| Crystal | Space group | System | Method | Result |
|---|---|---|---|---|
| TiCu₃Te₃Se | R3m, #160 | - | HSE06 | density of states within about 0.4 eV of the Fermi level 0.481 states/eV per atom |
| palladium selenide (PdSe) | P4₂/m, #84 | Hf_Pd defect (site 1 of 3), 1 of 16 replaced | r2SCAN | density of states within about 0.4 eV of the Fermi level 0.224 states/eV per atom |
| Pt₁₀GeSi₄ | C2/m, #12 | - | HSE06 | density of states within about 0.4 eV of the Fermi level 0.201 states/eV per atom |
| SnSi₃C₂Ge₂ | Pm, #6 | - | HSE06 | density of states within about 0.4 eV of the Fermi level 0.040 states/eV per atom |
| Cu₆As₂PS₇ | Pm, #6 | widely separated impurity pair | WC | density of states within about 0.4 eV of the Fermi level 0.311 states/eV per atom |
| tantalum niobium iron boride (TaNbFe₂B₂) | Amm2, #38 | neutral Vac_Nb defect, simulation box of 30 atoms | PBEsol | density of states within about 0.4 eV of the Fermi level 0.502 states/eV per atom; spin polarisation near the Fermi level -9.19 %; net spin moment of the cell 19.61 μB; largest spin moment on one atom 2.339 μB |
| intermetallic Ca₃Pt₃Cu | Cmcm, #63 | Au_Cu defect, 1 of 6 replaced | r2SCAN | density of states within about 0.4 eV of the Fermi level 0.383 states/eV per atom |
| intermetallic Ba₅Ag₃ | P6₃/mcm, #193 | - | r2SCAN | density of states within about 0.4 eV of the Fermi level 0.976 states/eV per atom |
| strontium magnesium zinc germanide (SrMgZnGe₂) | I4̄m2, #119 | - | r2SCAN | density of states within about 0.4 eV of the Fermi level 0.269 states/eV per atom |
| IrNi₇GeSi₇ | Pm, #6 | Au_Ni defect (site 7 of 7), 1 of 14 replaced | LDA | density of states within about 0.4 eV of the Fermi level 0.289 states/eV per atom |
| Ba₈Sb₅Te | I4̄, #82 | neutral Vac_Ba defect (site 1 of 2), simulation box of 28 atoms | PBEsol | density of states within about 0.4 eV of the Fermi level 0.818 states/eV per atom |
| iron cobalt boride (Fe₅Co₃B₈) | Pm, #6 | neutral Vac_Fe defect (site 3 of 5), simulation box of 32 atoms | r2SCAN+rVV10 | density of states within about 0.4 eV of the Fermi level 0.480 states/eV per atom; spin polarisation near the Fermi level -25.50 %; net spin moment of the cell 13.57 μB; largest spin moment on one atom 1.967 μB |
| palladium indium sulfide (Pd₃In₂S₂) | R3̄m, #166 | N_S defect, 1 of 8 replaced | PBEsol | density of states within about 0.4 eV of the Fermi level 0.414 states/eV per atom |
| intermetallic BaMg₈Al₄ | I4/mmm, #139 | Au_Mg defect (10-fold site), 1 of 32 replaced | r2SCAN+SOC | density of states within about 0.4 eV of the Fermi level 0.361 states/eV per atom |
| YPd3AuB | P-31m | neutral B interstitial, 36-atom cell | HSE06 | density of states within about 0.4 eV of the Fermi level 0.300 states/eV per atom |
| intermetallic MgLaCuGa₂ | I4̄m2, #119 | Au_Mg defect, 1 of 5 replaced | PBEsol | density of states within about 0.4 eV of the Fermi level 0.519 states/eV per atom |
| BaMg6Sn2 | P4/mmm | neutral Sn-on-Mg antisite (14-fold site), 36-atom cell | HSE06 | density of states within about 0.4 eV of the Fermi level 0.286 states/eV per atom |
| Ba₂Ir₂BSn₂ | C2/m, #12 | Pb_Sn defect, 1 of 8 replaced | PBEsol | density of states within about 0.4 eV of the Fermi level 0.436 states/eV per atom |
| Nb₂W₂S₅Te₃ | Pm, #6 | vanadium replacing niobium (4-fold site), 1 of 4 replaced | r2SCAN+D3(BJ) | density of states within about 0.4 eV of the Fermi level 0.270 states/eV per atom; spin polarisation near the Fermi level -8.11 %; net spin moment of the cell 2.395 μB; largest spin moment on one atom 1.494 μB |
| barium lanthanum ruthenium germanide (BaLaRu₂Ge₂) | P4mm, #99 | Pt_Ru defect, 1 of 8 replaced | r2SCAN | density of states within about 0.4 eV of the Fermi level 0.616 states/eV per atom |
| intermetallic Mg₄AuSn | R3̄m, #166 | - | PBEsol | density of states within about 0.4 eV of the Fermi level 0.378 states/eV per atom |
| intermetallic CaMg₂LaAg₄ | R3̄m, #166 | neutral Ag_Ca defect, simulation box of 32 atoms | HISS | density of states within about 0.4 eV of the Fermi level 0.444 states/eV per atom |
| lautite (CuAsS) | Pnma, #62 | Cl_S defect, 1 of 8 replaced | r2SCAN-L | density of states within about 0.4 eV of the Fermi level 0.216 states/eV per atom |
| intermetallic V₁₄WMo | Cmmm, #65 | - | optB88-vdW | density of states within about 0.4 eV of the Fermi level 1.460 states/eV per atom |